## the transition state of the gas-phase ligand exchange Ru(C2H5)Cp(CO)2 + Al(CH3)3 → Ru(CH3)Cp(CO)2 + Al(C2H5)(CH3)2, singlet path, step 1 of 2
ωB97X-D3(BJ) results
imag. freq. (abs. value): 151 cm-1
additional inter-reactant Ru–Al bond distance: 2.70 Å
Mayer bond order of the extra ruthenium–aluminum bond connecting the two reactant fragments: 0.20
sum of Hirshfeld charges on the atoms of the first reactant: 0.22 e

## the transition state of the gas-phase reaction MoOF4 + SiH3OH → Mo(OSiH3)(OH)F4, singlet path; second reactant: a molecular model of a lone silanol, in its smallest model; surface modeled: silica
ωB97X-V results
imag. freq. (abs. value): 1324 cm-1
sum of Hirshfeld charges on the atoms of the first reactant: 0.00 e

## transition state of the gas-phase protolysis Pt(MeCp)(CH3)3 + N2H4 → Pt(NH2NH)(CH3)3 + MeCpH, singlet path; MeCpH: 1-methylcyclopentadiene
ωB97X-D3(BJ) results
imag. freq. (abs. value): 326 cm-1
additional inter-reactant C–N bond distance: 4.17 Å
Mayer bond order of the extra carbon–nitrogen bond connecting the two reactant fragments: 0.14
sum of Hirshfeld charges on the atoms of the first reactant: 0.16 e

## transition state of the gas-phase reaction MoOF4 + Si(OH)3(Si(OH)3) → MoO(Si(OH)3)F3 + SiF(OH)3, singlet path; second reactant: a molecular model of an oxygen vacancy, which is an Si-Si bond; surface modeled: silica
ωB97X-V results
remark: another of the model's groups binds in the highest saddle, which may lie too low
imag. freq. (abs. value): 136 cm-1
additional inter-reactant Mo–O bond distance: 2.11 Å
Mayer bond order of the extra molybdenum–oxygen bond connecting the two reactant fragments: 0.47
additional inter-reactant Mo–Si bond distance: 3.45 Å
Mayer bond order of the extra molybdenum–silicon bond connecting the two reactant fragments: 0.13
sum of Hirshfeld charges on the atoms of the first reactant: 0.05 e

## saddle point on the gas-phase reaction path from Si(CH$_{3}$)$_{3}$(OCH$_{3}$) + SiH$_{3}$NHSiH$_{3}$ to Si(CH$_{3}$)$_{3}$(N(SiH$_{3}$)$_{2}$) + CH$_{3}$OH, singlet path; second reactant: a molecular model of an imide bridge; surface modeled: silicon nitride
ωB97X-D3(BJ) results
imag. freq. (abs. value): 764 cm-1
sum of Hirshfeld charges on the atoms of the first reactant: -0.12 e

## the transition state of the gas-phase oxygen transfer CuCl + N2O → CuOCl + N2, triplet path, step 1 of 2
ωB97X-D3(BJ) results
imag. freq. (abs. value): 129 cm-1
additional inter-reactant Cu–N bond distance: 1.86 Å
Mayer bond order of the extra copper–nitrogen bond connecting the two reactant fragments: 0.85
sum of Hirshfeld charges on the atoms of the first reactant: 0.21 e
fragment spin population of reactant 1: 0.67

## activated complex in the gas-phase reaction between CH$_{3}$CH$_{2}$OH and cyclic OSiH$_{2}$OSiH$_{2}$ yielding CH$_{3}$CH$_{2}$OSiH$_{2}$OSiH$_{2}$OH, singlet path; second reactant: a molecular model of a siloxane ring of two Si; surface modeled: silica
ωB97X-D3(BJ) results
imag. freq. (abs. value): 458 cm-1
sum of Hirshfeld charges on the atoms of the first reactant: 0.27 e

## transition state of the gas-phase ligand exchange Si(CH3)3(N(CH3)2) + BH3 → SiH(CH3)2(N(CH3)2) + BH2CH3, reaction path with 2S+1 = 1
ωB97X-D3(BJ) results
imag. freq. (abs. value): 217 cm-1
additional inter-reactant Si–B bond distance: 2.46 Å
Mayer bond order of the extra silicon–boron bond connecting the two reactant fragments: 0.20
sum of Hirshfeld charges on the atoms of the first reactant: 0.24 e

## saddle point for the gas-phase CuCl + SiH$_{4}$ → Cu(SiH$_{3}$) + HCl silylation reaction, reaction path with 2S+1 = 1
ωB97X-D3(BJ) results
imag. freq. (abs. value): 1103 cm-1
additional inter-reactant Cu–H bond distance: 1.54 Å
Mayer bond order of the extra copper–hydrogen bond connecting the two reactant fragments: 0.38
sum of Hirshfeld charges on the atoms of the first reactant: 0.11 e

## transition state for the gas-phase protolysis reaction WCl$_{5}$ + HCOOH → W(HCOO)Cl$_{4}$ + HCl, on the S = 1/2 spin surface
ωB97X-D3(BJ) results
imag. freq. (abs. value): 94 cm-1
sum of Hirshfeld charges on the atoms of the first reactant: -0.03 e
fragment spin population of reactant 1: 1.01

## transition state of the gas-phase oxidative addition Ir(acac)(CO)2 + N2H4 → Ir(acac)(NH2)2(CO)2, singlet path; acac: acetylacetonate
ωB97X-D3(BJ) results
remark: spin-contaminated
imag. freq. (abs. value): 671 cm-1
sum of Hirshfeld charges on the atoms of the first reactant: -0.10 e
magnitude of the net spin population on the first reactant's atoms: 0.36

## saddle point for the gas-phase MoO$_{2}$Br$_{2}$ + SiH$_{4}$ → MoO$_{2}$(SiH$_{3}$)Br + HBr silylation reaction, reaction path with 2S+1 = 1
ωB97X-D3(BJ) results
imag. freq. (abs. value): 440 cm-1
additional inter-reactant Mo–H bond distance: 2.10 Å
Mayer bond order of the extra molybdenum–hydrogen bond connecting the two reactant fragments: 0.16
sum of Hirshfeld charges on the atoms of the first reactant: -0.08 e

## transition state of the gas-phase abstraction Cu(iPr-amd) + H → Cu(CH3CH(CH3)NC(CH2)NCH(CH3)CH3) + H2, doublet path; iPr-amd: N,N'-diisopropylacetamidinate
ωB97X-D3(BJ) results
imag. freq. (abs. value): 1471 cm-1
sum of Hirshfeld charges on the atoms of the first reactant: 0.01 e
fragment spin population of reactant 1: 0.57

## transition state for the gas-phase protolysis reaction TaF$_{5}$ + CH$_{3}$OH → Ta(CH$_{3}$O)F$_{4}$ + HF, reaction path with 2S+1 = 1
ωB97X-D3(BJ) results
imag. freq. (abs. value): 278 cm-1
sum of Hirshfeld charges on the atoms of the first reactant: -0.09 e

## transition state of the gas-phase reaction Si(CH3)3(NHSi(CH3)3) + SiF(OSiH3)3 → SiF(CH3)3 + Si(CH3)3(NHSi(OSiH3)3), singlet path; second reactant: a molecular model of a fluoride; surface modeled: silica
ωB97X-D3(BJ) results
imag. freq. (abs. value): 112 cm-1
sum of Hirshfeld charges on the atoms of the first reactant: 0.17 e

## gas-phase oxidative-addition TS for Rh(CH$_{2}$CHCH$_{2}$)(CO) + H$_{2}$O → RhH(CH$_{2}$CHCH$_{2}$)(OH)(CO), reaction path with 2S+1 = 1
ωB97X-D3(BJ) results
imag. freq. (abs. value): 957 cm-1
sum of Hirshfeld charges on the atoms of the first reactant: 0.21 e